crystal & space group & theory & result \\
\hline
Ba$_2$PbF$_6$ & Immm, No. 71 & MS-B86bl & m$_e$* 1.03 m0 \\
Ba$_4$SbICl$_4$ & Cm, No. 8 & DFT-PBEsol & theoretical minimum direct band gap 1.556 eV \\
ordered Cs$_2$AuP$_{0.5}$As$_{0.5}$ & Amm2, No. 38 & hybrid DFT (HSE06) & theoretical energy band gap 1.3 eV \\
Cs$_2$AgCl & R3m, No. 160 & MACE-MPA-0 (machine-learned potential) & isotropic shear modulus μ (Hill approximation) 3.49 GPa; isotropic Young's modulus in the Voigt–Reuss–Hill (VRH) scheme 9.13 GPa; elastic tensor component C$_{11}$ 9.78 GPa; elastic tensor component C$_{12}$ 5.12 GPa; elastic tensor component C$_{13}$ 6.96 GPa; elastic tensor component C$_{33}$ 18.73 GPa \\